| Formula | Case | Theory | Remark | Core-level Zr 3d5/2 binding-energy shift (relative to the substrate's own line) [eV] |
|---|---|---|---|---|
| hydroxylated monoclinic ZrO2(-111), with 4.5 bridging OH per nm² | surface Zr atom (bonded to 6 O, and to C of the adsorbate; 1.6 Å below the adsorbate-free surface's top heavy atom) beside intact adsorbed CO, coverage 0.75 per nm² | PBEsol ΔSCF on r2SCAN+rVV10 geometries | its lab check passed, but had no case like this; less sure for a transition metal in a compound | -0.20 |